Simulation summary

At the TPSSh level, trigonal Pb2SnS2Te (P-3m1, no. 164) shows a calculated direct band gap of 0.594 eV.
According to DFT (PBEsol), trigonal NaLiSc2S4 (P3m1, no. 156) (at 16 GPa) has a calculated direct band gap of 2.022 eV.
At the DFT (PBEsol) level, KH (Fm-3m) shows a calculated direct band gap of 3.248 eV.
According to BLYP, monoclinic ZnN6 (C2, no. 5) has a calculated direct band gap of 3.791 eV.
At the LAK level, orthorhombic SnS (Pnma, no. 62) ((001) plane strained biaxially by -1.6%) shows a calculated direct band gap of 1.635 eV. In experiments on unstrained SnS (orthorhombic, Pnma), the smallest direct gap is 1.3 eV (bulk).
At the HSE06@PBE level, BaAl2ZrO6 (P21/c) (+2.4% biaxial strain in the (001) plane) shows a calculated direct band gap of 5.735 eV.
According to vdW-DF3-opt1, BaBiCuTe3 (Cmcm) has a calculated direct band gap of 0.842 eV.
According to hybrid DFT (HSE06), orthorhombic MgCdZnHgTe4 (Pmm2, no. 25) (+2% [010] uniaxial strain) has a calculated direct band gap of 1.453 eV.
According to mBJ, rhombohedral Zn3InAlTe6 (R3, no. 146) has a calculated direct band gap of 1.739 eV.
At the DFT (PBEsol) level, rhombohedral Sc2InGa2N5 (R3m, no. 160) (at 6 GPa) shows a calculated direct band gap of 1.280 eV.
According to hybrid DFT (HSE06), BaLuTe2H (P4/mmm) has a calculated direct band gap of 1.541 eV, a Hill shear modulus of 26.57 GPa, a VRH Young's modulus of 66.67 GPa, a second-order elastic constant C33 of 80.46 GPa, a second-order elastic constant C44 of 17.17 GPa and a Hill-averaged Poisson ratio of 0.255.
At the revM06 level, triclinic C4H20B4Cl2N2O6 (P-1, no. 2) (at 3 GPa) shows a calculated direct band gap of 7.307 eV.
According to hybrid DFT (HSE06), cubic Ag15P4S16Cl3 (I-43d, no. 220) ((110) plane strained biaxially by +3%) has a calculated direct band gap of 2.443 eV, a ΔE vs. the undeformed cell of 7.026 meV atom⁻¹ and a half-trace of the in-plane stress tensor (compression negative) of 1.698 GPa.
At the GW (G0W0 from HSE06) level, orthorhombic Cd3HgTe4 (Pmm2, no. 25) shows a calculated direct band gap of 1.171 eV. In the lab, Cd0.75Hg0.25Te (alloy, F-43m) shows an optical gap of 1.15 eV (film, electrodeposited as x = 0.72, annealed at 300 C with Hg loss, optical absorption).
At the hybrid DFT (HSE06) level, spinel ZnGa2O4 shows a calculated direct band gap of 4.547 eV and a hole conductivity effective mass (directional harmonic mean) of 1.489 m0.
According to rVV10, triclinic C50H48N6O2 (P-1, no. 2) has a calculated direct band gap of 0.894 eV.